First-principles data

| Compound | Symmetry | Case | Functional | Remark | Result |
|---|---|---|---|---|---|
| MoSi2-type CuHf2(110) slab | - | 6.6 Å thick layer | LDA | - | average nearest-neighbor distance 2.673 Å; height difference between the highest and lowest nuclei in the film 4.281 Å; minimum nearest-neighbour distance 2.658 Å |
| Ni4SiGeO8 | F-43m | - | GGA-PBE | - | average volume per atom 9.9 Å3/atom |
| ordered Ga0.5Al1.5O3 | R3, no. 146 | point defect Vac_O^{0} (site 2 of 2), supercell size: 40 atoms, reference: pure elements | GGA-PBE | - | defect formation enthalpy ΔH_f 6.42 eV |
| AlGaInN3(001) slab | P2_1, no. 4 | 4.9 Å thick layer | r²SCAN | doubtful: it includes the strain energy of another functional's geometry | surface energy per unit area 2.18 J m⁻² |